First-principles data

r²SCAN+rVV10 gives ZnSb2F8(201) surface in C2/m a specific surface energy of 0.39 J/m2.
r²SCAN gives the (01-11) surface of Au2Cd3 in P-3m1 a specific surface energy of 0.64 J/m2.